DFT results

At the LDA level, a neutral cobalt-site vacancy in cobalt nickel silicide CoNiSi₄ [P4/mmm] (24-atom cell, μ_i = μ_i(pure element)) (remark: doubtful: it includes the strain energy of another functional's geometry) shows a ΔE_f of 3.49 eV.
At the LDA level, a 2D sheet of silver difluoride [P2₁/c] (1L nanosheet) shows a work function of 7.54 eV.